First-principles data

NbCl5 adsorbed on bare Co(0001), coverage 1.19 per nm², intact; rev-vdW-DF2; shortest bond length between an Nb atom of the adsorbate and an Co atom of the surface: 2.40 Å